LuH2I (space group R-3m) by rVV10 => mean electron mass 1.59 m_e
SnSbSe (space group Pmn21) by DFT (LDA) => density of states within about 0.2 eV of the Fermi level 0.446 states/eV per atom
ZnPt3CaSr (space group R3m) by rMS-RPBEl => volume 19 Å³/atom
In4As3Sb (space group R3m), -1.5% biaxial strain parallel to (0001) by DFT-HSE06 => calculated band gap 0.0 eV
TiRb2Br2Cl4 (space group I4/mmm) by r2SCAN+D3(BJ) => energy of formation -2.1 eV/atom
LaAlCN2O2 (space group P3m1) by DFT-r2SCAN => lowest optical phonon at the zone centre (negative if imaginary) -200.2 cm⁻¹, mean electronic relative permittivity 4.247, long-wavelength refractive index (mean over directions) 2.061, birefringence (extraordinary less ordinary index) 0.396
AuNO2F6 (space group P2/m), at 1 GPa by r2SCAN+D3(BJ) => calculated smallest direct gap 2.512 eV
YKS2 (space group R-3m) by DFT-HSE06 (remark: without LO-TO splitting) => top optical phonon 273 cm-1
Mn6GaSn2Si3 (space group Cmmm) by MACE-MPA-0 (machine-learned potential) => shear modulus (Hill average) 34.08 GPa, Young's modulus (Hill average) 89.96 GPa, highest zone-centre vibration of the computed cell 273.6 cm⁻¹, Poisson's ratio (Hill average) 0.320, longitudinal speed of sound in a polycrystal 4.237 km/s, transverse speed of sound in a polycrystal 2.181 km/s
VNbF6 (space group I4/mmm), +3% biaxial strain parallel to (001) by DFT-PBEsol => lattice constant a 5.812 Å, lattice constant c 7.883 Å, density 3.216 g/cm³, mean distance to the nearest neighbour 2.008 Å, shortest distance from F to its first shell of neighbours 1.968 Å, longest distance from F to its first shell of neighbours 2.063 Å
ilmenite-type MgGeO3 (space group R-3), +1% strain along the [0001] axis, no transverse cell relaxation by rigid-ion Morse (force field) => energy relative to the unstrained cell 0.927 meV/atom, uniaxial stress, positive in tension 2.956 GPa
MoWTa2C2 (space group Pm) by LAK (remark: doubtful: it includes the strain energy of another functional's geometry) => energy of formation -0.4 eV/atom